Calculated properties

compound	symmetry	case	method	remark	result
trigonal CrHfN3Zr	P3m1	+0.75% uniaxial strain parallel to [1-100]	PBEsol	-	electronic density of states near the Fermi level (within about 0.4 eV) 0.309 states/eV per atom; maximum atom-resolved spin moment 1.949 μB; strain energy per atom 0.701 meV per atom; longitudinal stress in uniaxial tension (+) or compression (−) 3.063 GPa
tetragonal Al2La3O9Ti	P4/mmm	-	PBEsol	-	electronic density of states near the Fermi level (within about 0.4 eV) 0.196 states/eV per atom; degree of spin polarisation around EF 25.20 %; maximum atom-resolved spin moment 0.403 μB
monoclinic ordered PtS0.5Se1.5	P2_1/m	uniaxial ε_[001] = -1.5%, ε⊥ = 0	GFN1-xTB (tight binding)	doubtful: it relaxed to a cell whose proportions differ from the given one's by over 8%	electronic density of states near the Fermi level (within about 0.4 eV) 0.143 states/eV per atom; strain energy per atom 1.378 meV per atom; longitudinal stress in uniaxial tension (+) or compression (−) -1.581 GPa
trigonal C5GeSi5Sn	P3m1	-1% biaxial strain parallel to (0001)	revTPSS	-	electronic density of states near the Fermi level (within about 0.4 eV) 0.130 states/eV per atom
Cd3Sn2MgS6	P4mm	-	optB88-vdW	doubtful	electronic density of states near the Fermi level (within about 0.4 eV) 0.126 states/eV per atom
tetragonal MgSi8Zr11	P4/m	-	optB88-vdW	-	electronic density of states near the Fermi level (within about 0.4 eV) 0.615 states/eV per atom
monoclinic ordered W0.5Mo0.5Ge0.75Si1.25	Pm	+3% uniaxial strain parallel to [010]	PBEsol	doubtful: the average over energy may be far from the value at the Fermi level itself, and can even change the other way	electronic density of states near the Fermi level (within about 0.4 eV) 0.166 states/eV per atom
hexagonal B2Sb3Sc	P-6m2	-	PBE+D3(BJ)	-	electronic density of states near the Fermi level (within about 0.4 eV) 0.495 states/eV per atom
Ta3NbCr2N6	Pm	no spin	r2SCAN	-	electronic density of states near the Fermi level (within about 0.4 eV) 0.545 states/eV per atom
orthorhombic Co3Ni2Si10	Immm	under biaxial strain of -3% in the (100) plane, other dimensions fixed	PBE	doubtful: the k-mesh, or the interpolation on it, may be too coarse	electronic density of states near the Fermi level (within about 0.4 eV) 0.200 states/eV per atom
trigonal CdCo5O6	P3m1	at 8 GPa	PBE	-	electronic density of states near the Fermi level (within about 0.4 eV) 0.797 states/eV per atom; degree of spin polarisation around EF -58.20 %; maximum atom-resolved spin moment 2.475 μB
orthorhombic ordered Hf0.5Zr0.5C	Imma	-	PBEsol	-	electronic density of states near the Fermi level (within about 0.4 eV) 0.154 states/eV per atom; energy relative to the R-3m ordering 0.258 meV per atom
Chevrel phase InMo6S8	-	-1.5% biaxial strain parallel to (0001)	r2SCAN	doubtful	electronic density of states near the Fermi level (within about 0.4 eV) 0.475 states/eV per atom
CaMg14Nb	P-6m2	-1.6% biaxial strain in the (0001) plane	PBEsol	-	electronic density of states near the Fermi level (within about 0.4 eV) 0.617 states/eV per atom; strain energy per atom 3.586 meV per atom; mean biaxial stress (tension positive) -1.615 GPa
orthorhombic CaNi5SrZn5	Cmm2	-	PBE	-	electronic density of states near the Fermi level (within about 0.4 eV) 0.580 states/eV per atom
orthorhombic Nb3O8Ti	C222	-	r2SCAN	-	electronic density of states near the Fermi level (within about 0.4 eV) 0.359 states/eV per atom